DFT results

- amorphous In-Ga-Zn oxide (In:Ga:Zn = 1:3:2), Ga atom (bonded to 5 O; 1.99 Å from the defect) at an O vacancy holding one H (charge -1; as H on metal; the missing O was bonded to 1 Ga and 3 Zn; nearest metals Ga at 1.6 Å, Zn at 1.6 Å, Ga at 2.0 Å, Ga at 3.2 Å and Ga at 3.3 Å): r2SCAN (remark: such values missed their lab check; a learned potential made the glass; it may ionize in a larger cell; metals trap two of the electrons, and in HSE06 such forms are almost never as stable as charge +1) quadrupole interaction constant C_Q of the ⁷¹Ga nucleus -15.5 MHz, η (EFG) 0.84
- amorphous InGaZnO4, Ga atom (bonded to 4 O; 3.87 Å from the defect) at interstitial H (charge -1; as a hydroxyl; nearest metals Zn at 2.2 Å, Zn at 2.3 Å, Ga at 2.4 Å, In at 2.7 Å and In at 3.0 Å): r2SCAN (remark: such values missed their lab check; a learned potential made the glass; it may ionize in a larger cell; metals trap two of the electrons, and in HSE06 such forms are almost never as stable as charge +1; includes a lasting rearrangement of the glass) quadrupole interaction constant C_Q of the ⁷¹Ga nucleus 14.1 MHz, η (EFG) 0.75
- amorphous Ga2O3, Ga atom (bonded to 4 O; 3.07 Å from the defect) at an O vacancy (charge 0; the missing O was bonded to 3 Ga; nearest metals Ga at 1.7 Å, Ga at 1.9 Å, Ga at 3.1 Å, Ga at 3.2 Å and Ga at 3.7 Å): LAK on r²SCAN geometries (remark: such values missed their lab check; a learned potential made the glass; includes a lasting rearrangement of the glass) quadrupole interaction constant C_Q of the ⁷¹Ga nucleus -21.9 MHz
- amorphous In-Ga-Zn oxide (In:Ga:Zn = 1:4:1), Ga atom (bonded to 4 O at 1.80 to 1.88 Å), defect-free, quenched sample 1: r²SCAN with semicore states (remark: such values missed their lab check; a learned potential made the glass) quadrupole interaction constant C_Q of the ⁷¹Ga nucleus -19.3 MHz
- amorphous In-Ga oxide (In:Ga = 1:5), Ga atom (bonded to 4 O; 3.55 Å from the defect) at an O vacancy (charge +2; the missing O was bonded to 3 Ga; nearest metals Ga at 2.1 Å, Ga at 2.6 Å, Ga at 2.7 Å, Ga at 3.1 Å and Ga at 3.4 Å): HSE06 on r²SCAN geometries (remark: such values missed their lab check; a learned potential made the glass; includes a lasting rearrangement of the glass) quadrupole interaction constant C_Q of the ⁷¹Ga nucleus -19.2 MHz
- amorphous oxide with a metal composition of In:Ga:Zn = 3:2:1, Ga atom (bonded to 4 O; to 5 O without the defect; 2.14 Å from the defect) at an O vacancy holding one H (charge +1; as H on metal; the missing O was bonded to 2 In and 2 Ga; nearest metals Ga at 2.1 Å, In at 2.2 Å, In at 2.2 Å, Ga at 2.4 Å and In at 3.5 Å): LAK on r²SCAN geometries (remark: such values missed their lab check; a learned potential made the glass) quadrupole interaction constant C_Q of the ⁷¹Ga nucleus 9.7 MHz
- amorphous In-Ga-Zn oxide (In:Ga:Zn = 3:1:2), Ga atom (with a share of the trapped electrons; neighbours O at 1.88, 1.88 and 1.94 Å; nearest metal In at 2.84 Å; 1.5 Å from the defect) at an O vacancy (charge 0; the missing O was bonded to 2 In and 1 Ga; nearest metals Ga at 1.5 Å, In at 1.8 Å, In at 2.5 Å, Ga at 3.4 Å and Zn at 3.5 Å): r2SCAN (remark: such values missed their lab check; a learned potential made the glass) quadrupole interaction constant C_Q of the ⁷¹Ga nucleus -9.8 MHz, η (EFG) 0.35
- amorphous oxide with a metal composition of In:Ga:Zn = 2:1:1, Ga atom (with a share of the trapped electrons; neighbours O at 1.85, 1.87 and 1.96 Å; nearest metal In at 2.74 Å; 3.33 Å from the defect) at interstitial H (charge -1; as a hydroxyl; nearest metals In at 2.5 Å, In at 2.7 Å, Zn at 2.7 Å, In at 2.8 Å and Ga at 3.0 Å): LAK on r²SCAN geometries (remark: such values missed their lab check; a learned potential made the glass; metals trap two of the electrons, and in HSE06 such forms are almost never as stable as charge +1; includes a lasting rearrangement of the glass; the sign means little, as η is near 1) quadrupole interaction constant C_Q of the ⁷¹Ga nucleus -17.2 MHz, η (EFG) 0.89
- amorphous oxide with a metal composition of In:Ga:Zn = 3:1:1, Ga atom (bonded to 4 O at 1.83 to 1.93 Å), defect-free, quenched sample 1: r2SCAN (remark: such values missed their lab check; a learned potential made the glass) quadrupole interaction constant C_Q of the ⁷¹Ga nucleus -16.9 MHz, η (EFG) 0.55
- amorphous In-Ga oxide (In:Ga = 1:2), Ga atom (with a share of the trapped electrons; neighbours O at 1.86, 1.96, 2.01 and 2.14 Å; nearest metal In at 2.91 Å; 1.93 Å from the defect) at an O vacancy (charge 0; the missing O was bonded to 1 In and 3 Ga; nearest metals In at 1.8 Å, Ga at 1.9 Å, Ga at 2.3 Å, Ga at 2.3 Å and Ga at 3.2 Å): HSE06 on r²SCAN geometries (remark: such values missed their lab check; a learned potential made the glass) quadrupole interaction constant C_Q of the ⁷¹Ga nucleus -18.3 MHz, η (EFG) 0.68
- amorphous gallium zinc oxide with an atomic Ga:Zn ratio of 5:1, Ga atom (bonded to 5 O; 3.93 Å from the defect) at an O vacancy (charge 0; the missing O was bonded to 3 Ga; nearest metals Ga at 1.4 Å, Ga at 1.5 Å, Ga at 2.1 Å, Ga at 3.2 Å and Ga at 3.3 Å): LAK on r²SCAN geometries (remark: such values missed their lab check; a learned potential made the glass) quadrupole interaction constant C_Q of the ⁷¹Ga nucleus 13.4 MHz
- amorphous In-Ga-Zn oxide (In:Ga:Zn = 1:3:6), Ga atom (bonded to 4 O; 3.45 Å from the defect) at an O vacancy holding two H (charge 0; as two H on metals; the missing O was bonded to 1 Ga and 3 Zn; nearest metals Zn at 2.0 Å, Zn at 2.1 Å, Ga at 2.6 Å, Zn at 2.8 Å and Zn at 3.3 Å): LAK on r²SCAN geometries (remark: such values missed their lab check; a learned potential made the glass) quadrupole interaction constant C_Q of the ⁷¹Ga nucleus 22.8 MHz